Computed values

the surface step MoF6* + H* → MoF5* + HF* on an Mo(110) slab carrying 5.3 preadsorbed H atoms per nm² (surface cell area 1.12 nm²) was studied in r2SCAN+rVV10//rev-vdW-DF2 (remark: the same calculation in rev-vdW-DF2 missed its lab check on clean surfaces' barriers; only an estimate, as no saddle converged; further bonds break past the saddle), where its activation barrier with respect to the separately adsorbed reactants equals 0.90 eV. the reaction Ru(EtCp)(dmpd)* + O* → Ru(CH3C(CH)CHC(CH2)CH3)(EtCp)* + OH* on Ru(0001) (dmpd: 2,4-dimethylpentadienyl) was studied in rev-vdW-DF2 (remark: this method missed its lab check; an adsorbed state has a lower form, perhaps behind a barrier), where its activation barrier with respect to the separately adsorbed reactants equals 1.08 eV. Within rev-vdW-DF2, the reaction Rh(EtCp)(cod)* + O* → Rh(cyclo[C(CHCH3)CHCHCHCH])(cod)* + OH* on Rh(111) (cod: 1,5-cyclooctadiene) (remark: this method missed its lab check; the barrier may be too low, as DFT didn't follow the whole path) is found to have an activation barrier with respect to the separately adsorbed reactants of 0.97 eV. Within r2SCAN+rVV10//rev-vdW-DF2, the reaction Al(CH3)2* + TiBr4* → Al(CH3)2Br* + TiBr3* on Al-terminated Al3Ti(110) (remark: the same calculation in rev-vdW-DF2 missed its lab check; may include the slab's own magnetism; the program warned about an electronic state; further bonds break past the saddle) is found to have an activation barrier with respect to the separately adsorbed reactants of 0.32 eV. Within r2SCAN+rVV10//rev-vdW-DF2, AlH(CH3)2F* + RuF4* -> Al(CH3)2F* + RuHF4* on Al-terminated RuAl (100) (remark: the same calculation in rev-vdW-DF2 missed its lab check; the barrier may be too low, as DFT didn't follow the whole path; a much lower path may exist) is found to have an activation barrier with respect to the separately adsorbed reactants of 1.61 eV. the reaction Ir(CH2CHCH2)3* + O* → Ir(CH2CHCH2)2* + CH2CH(CH2)O* on Ir(111) was studied in RPBE//rev-vdW-DF2 (remark: only an estimate, as no saddle converged), where its activation barrier with respect to the separately adsorbed reactants equals 0.53 eV. the surface step Ti(NH2)Cl2* + H* → Ti(NH2)Cl* + HCl* on the N/Ti-terminated (100) face of TiN was studied in optB88-vdW//rev-vdW-DF2 (remark: the same calculation in rev-vdW-DF2 missed its lab check; only an estimate, as no saddle converged; a reactant or product has no intact minimum), where its activation barrier with respect to the separately adsorbed reactants equals 2.13 eV. Within optB88-vdW//rev-vdW-DF2, the reaction AlH3* + CuCl* → AlH3Cl* + Cu* on Al-terminated θ-CuAl2(001) (remark: the same calculation in rev-vdW-DF2 missed its lab check; the saddle is only one stage's, and another may be higher; DFT didn't follow the whole path) is found to have an activation barrier with respect to the separately adsorbed reactants of 0.44 eV. Within RPBE//rev-vdW-DF2, the surface reaction Si2H6* + Cl* → SiH3SiH2* + HCl* on the Si-terminated NbSi2(10-12) surface is found to have an activation barrier with respect to the separately adsorbed reactants of 1.37 eV. the reaction CH2* + O* → CH* + OH* on W(110) was studied in RPBE//rev-vdW-DF2, where its activation barrier with respect to the separately adsorbed reactants equals 1.21 eV. Ta(CH3)3Cl2* + AlH3* -> Ta(CH3)3Cl* + AlH3Cl* on Al-terminated Al3Ta (110) was studied in RPBE//rev-vdW-DF2 (remark: an adsorbed state has a lower form, perhaps behind a barrier; a lower path, on which other bonds change too, may exist), where its activation barrier with respect to the separately adsorbed reactants equals 1.46 eV. the formation of Al(N(CH3)2)2F* and TiF3* from Al(N(CH3)2)2* and TiF4* on the Al termination of γ-TiAl(110) was studied in optB88-vdW//rev-vdW-DF2 (remark: the same calculation in rev-vdW-DF2 missed its lab check), where its activation barrier with respect to the separately adsorbed reactants equals 0.42 eV. Within rev-vdW-DF2, H* + W(OH)F4* → H2O* + WF4* on Si-terminated tetragonal WSi2(112) (remark: this method missed its lab check; only an estimate, as no saddle converged) is found to have an activation barrier with respect to the separately adsorbed reactants of 2.35 eV.